DFT results

Formula  Symmetry  Case  Theory  Remark  Maximum zone-center phonon frequency (no LO-TO splitting) [cm^-1]
InSbSe2Te  #160  with the lattice vectors of BiSbSe2Te  PBEsol+D3  without LO-TO splitting  185
KAuH2O2  Pm  -  SevenNet-0 (machine-learned potential)  without LO-TO splitting  3669